- (11-20) CoAl2 surface (space group P-3m1), film thickness 4.1 Å: DFT-LDA DOS within ~0.2 eV of EF 0.995 states/eV per atom, spin polarization P close to the Fermi level -50.70 %, largest local magnetic moment (spin contribution) 1.180 Bohr magnetons
- BeCl2 (beryllium chloride) (space group C2/c), bromine atom occupying a chlorine lattice site, 1 of 20 replaced: rev-vdW-DF2 (remark: doubtful: it relaxed to a cell whose proportions differ from the given one's by over 8%) ΔE_sub 0.51 eV